## PbVO2 [R-3m], parallel spins
GGA-PBEsol results
cell volume per atom: 14 Å³/atom

## RuK2Cl6 [P-3m1]
SevenNet-l3i5 (machine-learned potential) results
remark: doubtful: it relaxed to a cell whose proportions differ from the given one's by over 8%
cell volume per atom: 30 Å³/atom

## ordered Ga0.5In0.5P0.5As0.5 [Pmm2]
PET-OMat-S (machine-learned potential) results
cell volume per atom: 25 Å³/atom

## In2Pd3 [P-3m1]
PET-OMat-S (machine-learned potential) results
cell volume per atom: 20 Å³/atom

## AuRuSc2 [Fm-3m]
GGA-PBEsol results
cell volume per atom: 17 Å³/atom

## CdSrRb2Sb2 [P-4m2]
WC results
cell volume per atom: 37 Å³/atom

## HfGe3O8 [P2]
HSE06 hybrid DFT results
cell volume per atom: 10 Å³/atom

## Pd5Cu [Cmmm]
MEAM (force field) results
cell volume per atom: 14 Å³/atom

## Au4Ti [I4/m], -3% axial strain in the [110] direction
HSE06 hybrid DFT results
cell volume per atom: 17 Å³/atom

## Pd4Mn3 [C2/m]
GGA-PBEsol results
remark: not the ground state
cell volume per atom: 15 Å³/atom

## La4PSe3 [I4/mmm], (001) in-plane biaxial strain of +2.25%
r2SCAN meta-GGA results
cell volume per atom: 29 Å³/atom

## ZnZr2C [P63/mmc]
PET-MAD-S 1.6 (machine-learned potential) results
cell volume per atom: 17 Å³/atom